compound; symmetry; system; functional; remark; result
LiNbO3-type lithium metatantalate; -; calcium incorporated on the tantalum sublattice (Ca_Ta); DD-RSH-CAM; -; "(+1/-2) charge transition level above the VBM 2.41 eV; (+1/-2) charge transition level below the CBM 4.13 eV; (-2/-3) charge transition level above the VBM 2.44 eV; (-2/-3) charge transition level below the CBM 4.10 eV"
alpha-Al2O3; R-3c; Ge on Al's site next to Zr on Al's site, in its lowest form at each charge; r²SCAN; not checked against measurements; "(-1/-2) charge transition level above the VBM 6.15 eV; pressure coefficient of the (-1/-2) charge transition level with respect to the valence band edge 30 meV/GPa; d(E_C − E_T)/dp, -1/-2 level 19 meV/GPa"
Bi3SbTe6; No. 166; phosphorus incorporated on the tellurium sublattice (P_Te), ordered alloy, 6c site with 3 Bi nearest neighbors at an average distance of 3.07 Å; HSE06 + a hydrogenic model with r2SCAN's band mass; "spin-orbit coupling matters here, and is left out; this method missed its lab check"; "(0/-1) charge transition level above the VBM 0.00 eV; (0/-1) charge transition level below the CBM 0.72 eV"
GaAl7N8 (gallium aluminum nitride); No. 8; manganese interstitial defect (Mn_i), ordered alloy; HSE; "a lower state may be missing; less sure for a partly filled d or f shell; a charge may not be stable; the host's gap may be too narrow; this method missed its lab check"; "(+4/+3) charge transition level above the VBM 0.08 eV; (+4/+3) charge transition level below the CBM 5.15 eV; (0/-1) charge transition level above the VBM 4.94 eV; (0/-1) charge transition level below the CBM 0.29 eV; (-1/-2) charge transition level above the VBM 5.01 eV; (-1/-2) charge transition level below the CBM 0.22 eV"
rutile SnO2; P42/mnm; Pd on Sn's site, in its lowest form at each charge; HSEsol; not checked against measurements; "(+1/0) charge transition level above the VBM 0.20 eV; pressure coefficient of the (+1/0) charge transition level with respect to the valence band edge 2 meV/GPa; d(E_C − E_T)/dp, +1/0 level 52 meV/GPa"
interstitial La in amorphous Si4O5N2; -; energetically preferred site of each cell, arithmetic mean over cells; HSE06 on r2SCAN geometries; "not checked against measurements; a learned potential made the glass; charge or spin leaves the guest in some cells"; (+1/0) charge transition level above the VBM 4.33 eV
β-Si3N4; P63/m; C on Si's site next to Ti on Si's site, net spin 0 μB at charge 0 and 1 μB at charge -1, in a metastable form at charge -1; r²SCAN; this method missed its lab check; "(0/-1) charge transition level above the VBM 3.12 eV; (0/-1) charge transition level below the CBM 1.87 eV"
Ge4Se3S; P-1; interstitial Si, an ordered alloy; DD-RSH-CAM; "a charge may not be stable; a lower state may be missing; this method missed its lab check"; "(+4/+2) charge transition level above the VBM 0.13 eV; (+4/+2) charge transition level below the CBM 1.28 eV"
lead zirconate titanate 50/50; No. 160; iron incorporated on the titanium sublattice (Fe_Ti); r2SCAN with HSE06 band edges; "less sure for a partly filled d or f shell; the host's gap is unsure; this method missed its lab check"; "(+1/-1) charge transition level above the VBM 0.93 eV; (+1/-1) charge transition level below the CBM 2.95 eV; (-1/-2) charge transition level above the VBM 3.02 eV; (-1/-2) charge transition level below the CBM 0.86 eV"
hafnium zirconate; No. 7; nitrogen interstitial defect (N_i), total magnetic moment 1 μB for q = +4 and 0 μB for q = +3, metastable configuration at q = +3; HSE; "one charge is never the lowest (negative U); an unsure charge correction; the host itself traps this carrier about as well"; "(+4/+3) charge transition level above the VBM 0.62 eV; (+4/+3) charge transition level below the CBM 4.99 eV"
elemental silicon-I; -; boron-tellurium pair (B_Si–Te_Si), overall spin moment 0 μB when the defect charge is +1, 1 μB when it is 0; HISS; "depends on the cell's size; this method missed its lab check"; "(+1/0) charge transition level above the VBM 1.34 eV; (+1/0) charge transition level below the CBM 0.08 eV"
m-hafnium dioxide; -; barium-fluorine pair (Ba_Hf–F_O), O site, CN = 3 (Hf), d_avg = 2.08 Å, M = 1 μB (q = 0), 0 μB (q = -1); HSE; one charge is never the lowest (negative U); "(0/-1) charge transition level above the VBM 1.36 eV; (0/-1) charge transition level below the CBM 4.36 eV"
CaF2; Fm-3m; Na on Ca's site, net spin 1 μB at charge 0 and 0 μB at charge -1; DD-r2SCAN; -; "(0/-1) charge transition level above the VBM 3.23 eV; (0/-1) charge transition level below the CBM 9.53 eV"
MgZnO2 (magnesium zinc oxide); No. 26; tantalum interstitial defect (Ta_i), ordered alloy; HSE; "a lower state may be missing; spin-orbit coupling matters here, and is left out; less sure for a partly filled d or f shell; the host's gap may be too narrow; this method missed its lab check"; "(+3/+1) charge transition level above the VBM 3.32 eV; (+3/+1) charge transition level below the CBM 0.54 eV"
MgZnSe2 (magnesium zinc selenide); No. 115; platinum interstitial defect (Pt_i), ordered alloy; HSE; "a lower state may be missing; spin-orbit coupling matters here, and is left out; less sure for a partly filled d or f shell; a charge may not be stable; the host's gap may be too narrow; this method missed its lab check"; "(+2/+1) charge transition level above the VBM 0.51 eV; (+2/+1) charge transition level below the CBM 2.43 eV; (+1/0) charge transition level above the VBM 0.70 eV; (+1/0) charge transition level below the CBM 2.24 eV"